Ti2Ir2Rh3Pt (Fmmm, #69) was studied in WC, where its electronic density of states near the Fermi level (within about 0.4 eV) equals 0.706 states/eV per atom. Within TPSS, Nb5WC3N3 (P3m1) is found to have an electronic density of states near the Fermi level (within about 0.4 eV) of 0.363 states/eV per atom.